Calculated properties

DFT (r2SCAN) gives InBr (Cmcm) a lowest optical phonon at the zone centre (negative if imaginary) of 19.44 cm⁻¹.
PET-OMat-S (machine-learned potential) predicts that MnGe4Se5 (I4) (remark: not the ground state) has a lowest optical phonon at the zone centre (negative if imaginary) of 40.28 cm⁻¹.
MACE-MPA-0 (machine-learned potential) gives NiAg (Pmma) a lowest optical phonon at the zone centre (negative if imaginary) of 67.03 cm⁻¹.
DFT (PBEsol) gives CuIrNiAl (Pmmm) a lowest optical phonon at the zone centre (negative if imaginary) of 70.01 cm⁻¹.
MACE-MPA-0 (machine-learned potential) gives CaYPt2Ga (Imm2) a lowest optical phonon at the zone centre (negative if imaginary) of 76.74 cm⁻¹.
PET-OMAD-S (machine-learned potential) predicts that La3Cd2Sn4 (C2/m) has a lowest optical phonon at the zone centre (negative if imaginary) of 43.28 cm⁻¹.
rVV10 gives Ti2PtSe6 (C2/m) a lowest optical phonon at the zone centre (negative if imaginary) of -115.5 cm⁻¹.
MACE-MPA-0 (machine-learned potential) predicts that Ni7Cu2 (P-62m) has a lowest optical phonon at the zone centre (negative if imaginary) of 56.08 cm⁻¹.
DFT (r2SCAN) gives AlIrNiGa (F-43m) a lowest optical phonon at the zone centre (negative if imaginary) of 139.2 cm⁻¹.
MACE-MPA-0 (machine-learned potential) gives Nb5Ir4Pd (P4/mmm) a lowest optical phonon at the zone centre (negative if imaginary) of 42.05 cm⁻¹.
DFT (PBEsol) gives Zr4MoGa (P4/mcc) a lowest optical phonon at the zone centre (negative if imaginary) of 25.68 cm⁻¹.
DFT (PBEsol) predicts that BaPbHf2O6 (Pmm2) (+4.5% shear strain between [001] and [010]) has a lowest optical phonon at the zone centre (negative if imaginary) of 38.80 cm⁻¹, a mean electronic relative permittivity of 5.330 and a long-wavelength refractive index (mean over directions) of 2.309.